Calculated properties

According to r²SCAN+rVV10 on r²SCAN geometries, an additional Ag atom in carbon-doped oxide (SiCOH) with one methyl per Si atom (q = +1, midgap Fermi level, mean over the most stable site in each supercell) (remark: not checked against measurements; the glass is a bond-switching model) has a solution energy relative to bulk Ag of 2.17 eV and a formation energy with μ_Ag set to the energy of an isolated Ag atom of -1.00 eV. At the r²SCAN on r²SCAN+rVV10 geometries level, a surface Al atom (bonded to 3 Al, and to 3 F of the adsorbate; 1.2 Å above the adsorbate-free surface's top heavy atom) beside the adsorbed product of the step WF5* → WF4* + F* (earlier: WF6 dissociates at its bond to F) on clean Al(111) (adsorbed at an areal density of 0.91/nm²) (remark: not fully relaxed in its magnetic state; may be in another magnetic state; the product may have lower forms) shows an initial-state Bader charge of Al (no core hole) of 1.68 e and an Al Bader charge (core-hole state, incl. hole charge) of 1.19 e. At the r²SCAN on r²SCAN+rVV10 geometries level, intact adsorbed CF3 on bare TiSi₂ (001) substrate (C54 phase) (adsorbed at an areal density of 0.64/nm²) (remark: the thin slab distorts; the surface is metastable, as it has a lower form) shows an adsorbate-modified work function of 3.93 eV. According to LAK on r²SCAN geometries, a Ga atom (bonded to 5 O; 3.29 Å from the defect) at an O vacancy (charge 0; the missing O was bonded to 3 Ga; nearest metals Ga at 1.4 Å, Ga at 1.8 Å, Ga at 2.2 Å, Ga at 2.8 Å and Ga at 3.0 Å) in am-Ga₂O₃ (remark: such values missed their lab check; a learned potential made the glass; the sign means little, as η is near 1) has a ⁷¹Ga QCC (C_Q) of -10.4 MHz. At the rev-vdW-DF2 level, the reaction Rh(C2H4)2Cp(g) + 49/6 O3(g) → Rh(s) + 9 CO2(g) + 13/2 H2O(g) (remark: this method missed its lab check, putting depositions too far uphill) shows a ΔE_elec of reaction of -62.69 eV, a ΔrG at 200 °C, pi = 1 bar for every gas of -66.39 eV, a ΔrG at 300 °C, pi = 1 bar for every gas of -67.25 eV and a ΔrG at 400 °C, pi = 1 bar for every gas of -68.09 eV. According to HSE06, a K interstitial in monoclinic Al₇BN₈ (space group #8) (ordered alloy) (remark: a lower state may be missing; the guest may have taken a host atom's site; the carriers may be the host's own; this method missed its lab check on levels) has a ZPL for capture of a valence-band hole (initial charge state 0) of 3.65 eV, a reorganization energy for hole capture by the q = 0 defect of 1.53 eV, a PL peak position for radiative hole capture by the 0 charge state of 2.12 eV and a FWHM at 300 K of the luminescence from hole capture by a centre of charge 0 of 0.85 eV. According to harmonic transition-state theory on RPBE//rev-vdW-DF2, SiClI* → SiCl* + I* on the Sc/Si-terminated ScSi(010) surface (lattice constants c < a < b) has a log₁₀ of the forward rate constant kf (s⁻¹) at 200 °C of 10.6, a log₁₀ of the forward rate constant kf (s⁻¹) at 300 °C of 10.9 and a log₁₀ of the forward rate constant kf (s⁻¹) at 400 °C of 11.2. At the r²SCAN level, an O vacancy near the interface of amorphous Al2O3 on ZnO(11-20) (4.2 Å into the amorphous Al2O3 from interface 1, at a site bonded to 3 Al) (remark: one site in one model; one charge is only metastable; a lower structure may be missing; the same calculation in HSE06 missed its lab check) shows a defect transition level (+2/0) above EV of ZnO of 3.42 eV. According to r²SCAN with a full core hole, an O atom (of a hydroxyl; neighbours Ga at 1.86 Å (which has 4 O), Zn at 2.02 Å (5 O); H at 0.969 Å; 0.97 Å from the defect) at interstitial H (charge +1; as a hydroxyl; nearest metals Ga at 2.3 Å, Zn at 2.5 Å, Ga at 2.5 Å, Ga at 2.5 Å and Zn at 2.8 Å) in amorphous In-Ga-Zn oxide (In:Ga:Zn = 1:4:1) (1 eV broadening, energy scale calibrated to ZnO's measured peak) (remark: such values missed their lab check; a learned potential made the glass) has an O K-edge absorption threshold (taken at a cross-section of 0.25 Mb) of 534.04 eV, an E_centroid (O K-edge XAS, 528–548 eV) of 539.52 eV, a location of the 1st of 3 maxima in the O K-edge absorption cross-section of 536.1 eV, an energy position of oxygen K-edge XANES peak 2 of 3 of 539.4 eV and an oxygen K-edge NEXAFS peak position (3rd peak out of 3) of 543.0 eV. According to BEEF-vdW on rev-vdW-DF2 geometries, an ordered monolayer of the phosphonic acid C2H7O3P (R-PO(OH)2 → RPO3H* + H*, R = ethyl, H* on a surface anion) on clean rutile TiO₂(110) slab (5.23 molecules/nm², 2 per cell) (remark: not checked against measurements; sensitive to the slab's thickness; not every molecule is bonded to the surface; a proton has passed between the heads, so the equation gives their average form) has an energy change per molecule on reaction of the gas with the uncoated surface (negative if energy is released) of -1.33 eV. According to r²SCAN on HSE06 geometries, Hf at the Al position paired with Zr at the Al position in wurtzite AlN (charge state +1, total spin 1/2, approximate point group C1) has a total aluminum spin population of 0.13 electrons, a total hafnium spin population of 0.26 electrons, a total nitrogen spin population of 0.30 electrons and a total zirconium spin population of 0.31 electrons. According to r²SCAN, hexagonal CdSe (space group #186) (wurtzite, (10-10)[-12-10] shear, all other stress components relaxed) has a separation of the cadmium–selenium neighbours most extended by the load when sheared to 17.5% strain of 2.685 Å, a separation of the cadmium–selenium neighbours most extended by the load when sheared to 21% strain of 2.698 Å, a separation of the cadmium–selenium neighbours most extended by the load when sheared to 24.5% strain of 2.712 Å, a separation of the cadmium–selenium neighbours most extended by the load when sheared to 28% strain of 2.725 Å, a separation of the cadmium–selenium neighbours most extended by the load when sheared to 31.5% strain of 2.738 Å and a separation of the cadmium–selenium neighbours most extended by the load when sheared to 35% strain of 2.748 Å. According to DD-PBE0, fluorine substituting for oxygen in amorphous gallium zinc oxide with Ga:Zn = 2:1 (avg. over sites) (remark: a learned potential made the glass; not checked against measurements) has a Fermi level, counted upwards from the conduction band minimum, at which the ion takes two electrons and parts into a neutral O vacancy and a distant ion (charge +1) of -0.40 eV. According to LDA, (Zn, Mo)-codoped GaN in the rocksalt structure (37.5% and 12.5% of cation sites, respectively) (zero stress, one Ga₂₄Zn₁₈Mo₆N₄₈ special quasirandom structure (SQS)) (remark: the same calculation in r2SCAN+rVV10 missed its lab check; a structure has almost no gap, so the k-mesh may be too coarse) has a relative energy with respect to the wurtzite phase of 489.2 meV per formula unit. According to ωB97M-V/C-PCM//B3LYP-D4, H₃PO₄-induced splitting of Al(OH)₂(H₂O)-PH₂ (AlP model cluster) at its Al–P bond under aqueous conditions (3 additional explicit water molecules, 1 M etchant, pathway in which the metal first binds the incoming group) (remark: this method missed its lab check; includes the metal's uptake of water; the metal may hold too few waters) has a reactant-complex free energy at 25 °C, referenced to the free reactants of -18.3 kJ mol⁻¹, a ΔG of the first intermediate (bond unbroken, new non-aqua ligand on the metal) vs. separated reactants at 25 °C of 1.1 kJ mol⁻¹, a Gibbs free energy of the second intermediate (bond intact, new non-water ligand on the metal) relative to the separated reactants at 25 °C of -52.8 kJ mol⁻¹, a free energy of the H-transfer transition state TS3 relative to the isolated reactants at 25 °C of -18.3 kJ mol⁻¹, a free energy of intermediate 3 with respect to the isolated reactants at 25 °C (bond not yet cleaved, metal bearing a new group other than water) of -104.8 kJ mol⁻¹ and a relative free energy of the product complex (PC) at 25 °C, with the sum of the isolated reactants set to zero of -121.0 kJ mol⁻¹. At the r²SCAN ΔSCF on r²SCAN+rVV10 geometries level, a Mn atom (in C3MnO3; bonded to 3 C, and to 2 O of the surface) of the adsorbed product of the step O-H* + Mn(MeCp)(CO)3 → O-Mn(CO)3* + MeCpH on (101) face of alpha-cristobalite SiO₂ carrying 4.9 hydroxyls per square nanometre as single silanols (adsorbed at an areal density of 0.61/nm²) (remark: not checked against measurements; the product may have lower forms; less sure for a transition metal in a compound) shows a core-level Mn 2p3/2 binding-energy shift (relative to Mn bonded to 8 C in gaseous Mn(MeCp)(CO)3) of 0.77 eV, an initial-state part of the Mn 2p3/2 shift (relative to Mn bonded to 8 C in gaseous Mn(MeCp)(CO)3) of 1.02 eV and a final-state (screening) part of the Mn 2p3/2 shift (relative to Mn bonded to 8 C in gaseous Mn(MeCp)(CO)3) of -0.25 eV. At the transition-state theory with Eckart tunneling on CCSD(T)//ωB97X-D3(BJ) level, the abstraction SnCl₄(g) + GeH₃(g) → SnCl₃(g) + GeH₃Cl(g) (remark: this method's rates of abstraction were about tenfold off measurements; its basis overbinds saddles with such heavy atoms, so the barrier is probably too low) shows a log10 of the high-pressure-limit rate constant (cm³ molecule⁻¹ s⁻¹) at 100 °C of -14.7, a log10 of the high-pressure-limit rate constant (cm³ molecule⁻¹ s⁻¹) at 200 °C of -14.1, a log10 of the high-pressure-limit rate constant (cm³ molecule⁻¹ s⁻¹) at 300 °C of -13.8 and a log10 of the high-pressure-limit rate constant (cm³ molecule⁻¹ s⁻¹) at 400 °C of -13.5. According to ωB97M-V/SMD//B3LYP-D4, NH₂O⁻-induced splitting of Ge(SiH₃)₃-SiH₃ (SiGe model cluster) at its Ge–Si bond under aqueous conditions (extra explicit H2O: 3, etchant: 1 mol/L, pathway: direct, no adduct) (remark: this method missed its lab check) has an electronic energy of the reactant complex relative to the isolated reactants of -32.9 kJ mol⁻¹, an electronic energy of the intermediate (bond cleaved, new group on the center) relative to the separated reactants of 61.7 kJ mol⁻¹, a ΔE_TS2 vs. isolated reactants, Ge-O formation + H transfer of 96.8 kJ mol⁻¹ and an E_elec(PC) rel. to isolated reactants of -8.1 kJ mol⁻¹. According to r²SCAN+rVV10 on rescaled r²SCAN geometries, one C atom captured by the Si monovacancy in orthorhombic ZrSi₂ (space group #63) (lowest of the inequivalent Si sites, C coordinated by 2 Si, vacancy formation included, C from CH₄ releasing H₂, removed Si referenced to the pure element) (remark: not checked against measurements) has a solution energy without ZPE correction of 3.23 eV and a ΔE_sol (with r2SCAN ZPE correction) of 2.62 eV. According to r²SCAN-D4//ωB97X-D3(BJ) (ωB97X-V for some structures), the protonolysis reaction WF₆ + CH₃C(O)OH → W(CH₃C(O)O)F₅ + HF in the gas phase (remark: the same calculation in ωB97M-V missed its lab check on activation energies; the saddle lies below the separated products) has an enthalpy of activation at 298 K (singlet pathway, from separated reactants) of 41.1 kJ mol⁻¹. At the rev-vdW-DF2 on r²SCAN+rVV10 geometries level, one Cl2 molecule in amorphous SiO₂ (OH/Si = 1/6, modeled as Si₃₆O₇₅H₆) (guest in the most stable position of one cell, its centre 3.11 Å from the nearest atom of the empty glass, nearest guest–host pair Cl–O at 2.66 Å) (remark: not checked against measurements; the glass is a bond-switching model) shows an incorporation energy relative to the isolated gas species (negative if bound) of -0.49 eV. According to LAK on r²SCAN geometries, GaP (F-43m) with 6.25% of the P atoms replaced by Se (1.5×10²¹ cm⁻³) (periodic dopants in the neutral charge state, lattice vectors of the r2SCAN-relaxed undoped host, spin-orbit effects omitted) (remark: the same calculation in HSE06 missed its lab check) has a calculated band gap change of the undoped host at the same electron concentration in a jellium background of -0.001 eV. At the GGA-PBEsol level, In at the coincidence interface of Ru(0001) with Ti-terminated TiN(111) (one solute atom per 1.01 nm², matched at 16:13 surface cells, rotated by 13.9°, TiN strained by 0.3% and 0.3%) (remark: the same calculation in r2SCAN missed its lab check; an idealized interface, with no sites tried inside the TiN; the conductor would break within itself first) shows a Rice-Wang ΔW_sep per solute, solute retained on the cleaved Ru surface (< 0 embrittling) of -1.67 eV. According to r²SCAN+rVV10//rev-vdW-DF2, the reaction SiH3Cl* → SiH2Cl* + H* on Si-terminated NiSi2(111) precovered with 15.6 Ni per nm² (1.15 nm² cell) (remark: the same calculation in rev-vdW-DF2 missed its lab check on clean surfaces' barriers) has an energy barrier for the surface reaction from the adsorbed initial state of 0.14 eV, an activation energy of the reverse reaction from the separately adsorbed products of 0.34 eV and an Ea,app (from the gas-phase reactant) of -2.04 eV. According to rev-vdW-DF2 on r²SCAN+rVV10 geometries, one HF molecule in As₂Se₃ in non-crystalline form (at one supercell's bottleneck, with a closest H–Se contact of 2.04 Å and its centre 2.24 Å from the nearest atom of the empty host) (remark: not checked against measurements; a learned potential made the glass; a lower path may be missing) has a permeation barrier (highest point on the lowest-barrier path through the glass, relative to the free gas) of 0.26 eV and an activation energy for diffusion, from the most stable site to the top of the easiest path through the glass of 0.74 eV. At the TASK level, interstitial H atom in the vicinity of the a-HfO₂/a-Al₂O₃ interface (distance to interface 1 = 5.8 Å, in a-HfO₂, CN(O) = 1 at q = +1, CN(Hf) = 3 at q = -1) (remark: one site in one model; a metastable level in HSE06; the H stays a proton, with its electrons on the stack's own atoms; its depth differs with its charge; the same calculation in HSE06 missed its lab check) shows a Fermi level above the amorphous HfO₂ VBM at which charge states 0 and -1 have equal formation energy of 2.54 eV. According to r²SCAN, interstitial Pd in monoclinic ZrO2 (space group P21/c) (in the lowest form on its migration path) (remark: not checked against measurements) has a min eig(Pij), elastic dipole tensor, q = +2, EF − E_VBM = 0 (positive for expansion) of 6.0 eV, a median eigenvalue of Pij for q = +2 and EF = Ev (positive = lattice expansion) of 15.1 eV and an elastic dipole tensor, max. principal value (q = +2, EF at VBM, > 0 for expansion) of 15.6 eV. At the r²SCAN level, an O atom (bonded to 2 In and 1 Zn; 3.86 Å from the defect) at interstitial H (charge +1; as a hydroxyl; nearest metals Zn at 2.2 Å, Zn at 2.4 Å, Zn at 2.4 Å, Zn at 2.5 Å and Zn at 3.2 Å) in a-In–Ga–Zn–O with cation ratio In:Ga:Zn = 2:1:3 (remark: not checked against measurements; a learned potential made the glass; includes a lasting rearrangement of the glass; without the cell's charged background, about 0.2 eV higher per unit of positive charge; with the core hole its sign may differ) shows a ΔEB(O 1s, initial state) with respect to the pristine-film O average of 0.06 eV and an O 1s binding energy shift without final-state effects, relative to the same atom in the absence of the defect of 0.09 eV. According to HSE06 ΔSCF on r²SCAN+rVV10 geometries, a surface Si atom (bonded to 3 Si, and to N of the adsorbate; 1.4 Å below the adsorbate-free surface's top heavy atom) beside reacted Ti(NMe2)4 (split into C6H18FN3Ti (with F from the slab, with no bond to the surface) and C2H6N (on Si)) on Si(100)-(2×1) with two F atoms per dimer, one at each end (adsorbed at an areal density of 0.85/nm²) (remark: its lab check passed, but had no case like this; other products may be lower) has a Si 2p3/2 binding energy (referenced to the vacuum level of the adsorbate-free surface, calibrated to one measured line) of 106.27 eV and a Si 2p3/2 relative binding energy (substrate line set to zero) of 0.55 eV. According to r²SCAN+rVV10, perovskite CaTiO3 with 6 Nd for Ca and 6 Al for Ti in 8 formula units (one quasi-random cell, stress-free, space group Pm) (remark: not checked against measurements) has an average bond length at the Ti sites of 1.931 Å, a smallest nearest-neighbor distance around Ti of 1.891 Å, a CN_eff(Ti) of 5.9, a max. Ti displacement from ideal site of 0.07 Å and a max. O displacement from ideal site of 0.47 Å. According to rev-vdW-DF2, Cu(hfac)2 adsorbed on Al-terminated θ-CuAl2(001) precovered with 10.9 H per nm² (1.83 nm² cell, hfac: hexafluoroacetylacetonate) (remark: the surface itself rearranges; the layer rearranges into a higher form than its reference, and a lower one may exist; it may split as it lands) has a shortest Cu–Al bond length between adsorbate and surface of 2.38 Å, a shortest copper-copper bond from adsorbate to surface of 2.54 Å, a shortest O–Al bond length between adsorbate and surface of 1.75 Å, a shortest C–Al bond length between adsorbate and surface of 2.08 Å, a shortest F–Al bond length between adsorbate and surface of 2.25 Å and a r_max(Cu–O), adsorbate-internal bonds of 2.18 Å. At the GGA-PBEsol level, diffusion of the C_N-V_N complex in c-BN (path: the lowest for long-range travel, charge 0) (remark: not checked against measurements) shows a lowest principal value of the migration dipole tensor, P_saddle − ⟨P_ground⟩ with the ground state averaged over its orientations (positive when it dilates the lattice) of -10.9 eV, a middle eigenvalue of ΔP = P_saddle − ⟨P_ground state⟩, with ⟨ ⟩ the average over orientations (positive for lattice expansion) of 5.2 eV and a largest principal value of the saddle-point elastic dipole tensor relative to the orientationally averaged ground-state dipole tensor (positive for lattice expansion) of 32.9 eV.